First-principles data

When Cl at the Σ5 (001) twist grain boundary in bcc Mo (1.01 solute atoms per nm²) is calculated with PBEsol (remark: the same calculation in r2SCAN missed its lab check), the segregation energy at the most stable site, relative to the most stable site in bulk Mo (negative = bound) is -1.89 eV.